DFT results

DD-PBE0 run on H interstitial in 1:3:2 (In:Ga:Zn) amorphous In-Ga-Zn oxide, 168-atom model no. 3, EF = E_CBM, chemical potential from ½H₂ (remark: a learned potential made the glass; not checked against measurements; includes a lasting rearrangement of the glass) finished: formation energy at the most stable site (charge -1, as a hydroxyl beside two trapped electrons) = -0.40 eV
HISS run on H at an interstitial site in a-InGaZnO₄, 168-atom model no. 2, EF = E_CBM, chemical potential from ½H₂ (remark: a learned potential made the glass; not checked against measurements) finished: formation energy at the most stable site (charge -1, as a hydroxyl beside two trapped electrons) = 0.26 eV
DD-PBE0 run on hydrogen interstitial defect in a-In-Zn-O, In/Zn = 1/2, 156-atom model no. 2, EF = E_CBM, chemical potential from ½H₂ (remark: a learned potential made the glass; not checked against measurements; includes a lasting rearrangement of the glass) finished: formation energy at the most stable site (charge -1, as a hydroxyl beside two trapped electrons) = -0.20 eV
DFT-HSE06 run on hydrogen interstitial defect in a-Ga-Zn-O, Ga/Zn = 5/1, 174-atom model no. 7, EF = E_CBM, chemical potential from ½H₂ (remark: a learned potential made the glass; not checked against measurements) finished: formation energy at the most stable site (charge +1) = -0.11 eV
DD-PBE0 run on hydrogen interstitial defect in a-In-Sn-O, In/Sn = 9/1, 153-atom model no. 2, EF = E_CBM, chemical potential from ½H₂ (remark: a learned potential made the glass; not checked against measurements) finished: formation energy at the most stable site (charge +1) = -1.37 eV, formation energy at the most stable site (charge -1, counting only the hydride at -1) = 0.86 eV, formation energy at the most stable site (charge -1, as a hydroxyl beside two trapped electrons) = 0.35 eV
DFT-HSE06 run on an O vacancy in amorphous In2O3, 180-atom sample no. 3, Fermi level at the conduction band minimum, against ½O2 (remark: a learned potential made the glass; not checked against measurements) finished: formation energy at the most stable site (charge +2) = 1.22 eV
DFT-r2SCAN run on H interstitial in 1:1:1 (In:Sn:Zn) amorphous In-Sn-Zn oxide, 150-atom model no. 2, EF = E_CBM, chemical potential from ½H₂ (remark: a learned potential made the glass; not checked against measurements) finished: formation energy at the most stable site (charge +1) = -1.73 eV, formation energy at the most stable site (charge -1, counting only the hydride at -1) = 1.01 eV, formation energy at the most stable site (charge -1, as a hydroxyl beside two trapped electrons) = 0.02 eV
HISS run on H interstitial in 4:1:1 (In:Sn:Zn) amorphous In-Sn-Zn oxide, 150-atom model no. 5, EF = E_CBM, chemical potential from ½H₂ (remark: a learned potential made the glass; not checked against measurements) finished: formation energy at the most stable site (charge +1) = -1.39 eV, formation energy at the most stable site (charge -1, counting only the hydride at -1) = 0.59 eV
DFT-r2SCAN run on H interstitial in 3:1:2 (In:Al:Zn) amorphous In-Al-Zn oxide, 154-atom model no. 5, EF = E_CBM, chemical potential from ½H₂ (remark: a learned potential made the glass; not checked against measurements) finished: formation energy at the most stable site (charge +1) = -1.20 eV, formation energy at the most stable site (charge -1, counting only the hydride at -1) = 0.98 eV
HISS run on interstitial H in amorphous Sn-Zn oxide (Sn:Zn = 1:1), 155-atom sample no. 6, Fermi level at the conduction band minimum, against ½H2 (remark: a learned potential made the glass; not checked against measurements; includes a lasting rearrangement of the glass) finished: formation energy at the most stable site (charge -1, as a hydroxyl beside two trapped electrons) = 0.40 eV
HSE06 (relaxed in HSE06) run on hydrogen interstitial defect in a-In-Hf-O, In/Hf = 5/1, 155-atom model no. 6, EF = E_CBM, chemical potential from ½H₂ (remark: a learned potential made the glass; not checked against measurements; includes a lasting rearrangement of the glass) finished: formation energy at the most stable site (charge -1, as a hydroxyl beside two trapped electrons) = 0.16 eV
HISS run on hydrogen interstitial defect in a-Ga-Zn-O, Ga/Zn = 1/5, 150-atom model no. 2, EF = E_CBM, chemical potential from ½H₂ (remark: a learned potential made the glass; not checked against measurements) finished: formation energy at the most stable site (charge +1) = -0.89 eV
HISS run on H interstitial in 2:2:1 (In:Ga:Zn) amorphous In-Ga-Zn oxide, 168-atom model no. 1, EF = E_CBM, chemical potential from ½H₂ (remark: a learned potential made the glass; not checked against measurements) finished: formation energy at the most stable site (charge +1) = -0.87 eV, formation energy at the most stable site (charge -1, as a hydroxyl beside two trapped electrons) = 0.06 eV
HSE06 (relaxed in HSE06) run on interstitial H in amorphous In-W-Zn oxide (In:W:Zn = 3:1:2), 155-atom sample no. 6, Fermi level at the conduction band minimum, against ½H2 (remark: a learned potential made the glass; not checked against measurements; includes a lasting rearrangement of the glass) finished: formation energy at the most stable site (charge -1, as a hydroxyl beside two trapped electrons) = -1.23 eV
DFT-HSE06 run on H at an interstitial site in a-SnO₂, 156-atom model no. 4, EF = E_CBM, chemical potential from ½H₂ (remark: a learned potential made the glass; not checked against measurements; includes a lasting rearrangement of the glass) finished: formation energy at the most stable site (charge -1, as a hydroxyl beside two trapped electrons) = -0.84 eV
DFT-HSE06 run on hydrogen interstitial defect in a-In-Si-O, In/Si = 5/1, 155-atom model no. 6, EF = E_CBM, chemical potential from ½H₂ (remark: a learned potential made the glass; not checked against measurements; includes a lasting rearrangement of the glass) finished: formation energy at the most stable site (charge -1, as a hydroxyl beside two trapped electrons) = -0.44 eV
HISS run on hydrogen interstitial defect in a-In-Ge-O, In/Ge = 5/1, 155-atom model no. 2, EF = E_CBM, chemical potential from ½H₂ (remark: a learned potential made the glass; not checked against measurements) finished: formation energy at the most stable site (charge -1, counting only the hydride at -1) = 0.83 eV